Computed values

baddeleyite (ZrO$_2$), complex formed by a Mg-for-Zr substitution and an O-site vacancy, charge -1, spin 1/2, on the O site with 3 Zr at a mean 2.09 Å, about C1 symmetry, nucleus: Zr with 7 O at 2.06 to 2.27 Å, 3.4 Å from the atom with the most spin / DD-PBE0 on HSE06 geometries (remark: hardly checked against measurements for such a metal; much of the isotropic part may be the PAW potential's error; the isotropic part is numerically unsure by about 3 MHz; the orbital term is left out, and may be large; the isotropic part lacks core polarization) / a$_{iso}$(⁹¹Zr) -10.0 MHz
HfZrO$_4$ (space group #7), complex formed by a Ga-for-Hf substitution and a N-for-O substitution, polar orthorhombic phase, Hf and Zr in alternate (001) planes, charge +3, spin 1/2, on the O site with 1 Hf and 2 Zr at a mean 2.11 Å, about C1 symmetry, nucleus: Zr with 7 O at 2.03 to 2.36 Å, 3.31 Å from the atom with the most spin / r2SCAN on HSE06 geometries (remark: the isotropic part is numerically unsure by about 3 MHz; the isotropic part lacks core polarization; in a test radical the isotropic part was over 25% off the all-electron value) / a$_{iso}$(⁹¹Zr) -12.6 MHz